free-standing (100) slab of polar orthorhombic (Pca21) HfO2 with 6 cation layers, c-polar, 1×2 surface cell (51 Å²), clean faces, 1 Y_Hf + 1 H_i, both at the second cation layer by r2SCAN+rVV10 (remark: this method missed its lab check; includes a move of the H to the surface; the doped film is only metastable with the dopants in the middle) -> Y segregation energy relative to the slab centre (negative if favourable) -1.066 eV per Y
a free-standing (-111) film of 6 cation layers cut from monoclinic (P21/c) Hf0.5Zr0.5O2, Hf and Zr in alternate planes, 2×1 cell, bare, doped with 2 Y for Hf and 1 O vacancy per 88 Å² cell, dopants in the second cation layer by LDA on r2SCAN+rVV10 geometries (remark: the same calculation in r2SCAN+rVV10 missed its lab check; includes a move of the O vacancy to the surface) -> Y segregation energy relative to the slab centre (negative if favourable) -0.338 eV per Y
substrate-free ZrO2 film 6 cation layers thick, cut parallel to the (-111) plane of the monoclinic P21/c crystal, 2 H2O adsorbed per face, 2 Y for Zr and 1 O vacancy per 44 Å² cell, dopants in the second cation layer by r2SCAN+rVV10 (remark: this method missed its lab check) -> Y segregation energy relative to the slab centre (negative if favourable) -0.209 eV per Y